Calculated properties

β-molybdenum ditelluride, 2D slab, thickness of 2 layers / r2SCAN+D3(BJ) / cleavage energy Ecl 0.43 J/m²
AlCl3 (space group R-3), sheet, 1 layer / PET-OMAD-S+D3(BJ) (machine-learned potential) / cleavage energy Ecl 0.25 J/m²
triclinic C3NH5Br (space group P-1, No. 2), 2D slab, 1L / rVV10 / cleavage energy Ecl 0.33 J/m²
monoclinic AlB3N2P2 (space group Cm, No. 8), 2D slab, 1L / SevenNet-0+D3(BJ) (machine-learned potential) / cleavage energy Ecl 0.69 J/m²